| crystal | space group | system | functional | result |
|---|---|---|---|---|
| ordered Hf₀.₅Ti₀.₅Pd₂Al | #187 | Ge at the Al position, 1 in every 8 substituted | DFT-r2SCAN | a-axis lattice constant 4.237 Å; c 8.388 Å; mean dopant–neighbour distance over the 6 closest atoms 2.560 Å; per-atom volume change ΔV/V0 -0.021 % |
| MgYPdAu | - | (110) film, about 12 Å thick, with Ag for the outermost Au | DFT-HSE06 | theoretical band-gap energy 0.00 eV |
| BiSbTe₃ | #11 | nanosheet, thickness 1 layer | rev-vdW-DF2 | EA 4.54 eV |
| Li₂Cu₂TeO₆ | #12 | - | optB86b-vdW | largest atomic spin magnetic moment 0.533 Bohr magnetons |
| (100)-oriented ordered In₀.₅Ga₀.₅S₀.₅Se₀.₅ surface | #31 | 7.8 Å thick film | DFT-HSE06 | theoretical minimum vertical band gap 1.765 eV |
| TiV₂WSi₈ | #3 | neutral missing Si atom (site 1 of 8), 36 atoms/cell | SOGGA | density of states within about 0.4 eV of the Fermi energy 0.436 states/eV per atom |
| ordered MnAsSe₂.₅S₁.₅ | #1 | - | DFT-HSE06 | magnetization M 0.37 μB per atom |
| Zr2VN2 | C2/m | (110) surface, 8.2 Å film | DFT-PBEsol | surface energy per unit area 2.82 J m-2 |
| WMnFe₄ | #216 | neutral missing Fe atom, 24-atom supercell, elemental reference states | DFT-r2SCAN | formation energy 1.88 eV |
| La₉Co₂Sn₃ | #164 | neutral missing La atom (13-fold site), 28-atom supercell, elemental reference states | r2SCAN+rVV10 | formation energy 1.46 eV |
| Ti₂TaW₂Mo₄ | #12 | - | MACE-MPA-0 (machine-learned potential) | formation energy -0.13 eV/atom |
| Ti₄VIr₃ | #139 | - | PET-OMat-S (machine-learned potential) | average volume per atom 14.9 Å3/atom |